First-principles data

[HSE06@PBE] rutile MgF2 in P42/mnm, (110) surface, 13.1 Å film: EA = 2.52 eV
[DFT-PBE] BiSbTeSe2, sheet (remark: doubtful): EA = 5.10 eV